DFT results

1. monoclinic Sr2LuWO6 in C2/m, #12: DFT-PBEsol compression modulus 156 GPa
2. hexagonal PtAg5 in P-6m2, #187: DFT-PBEsol compression modulus 142 GPa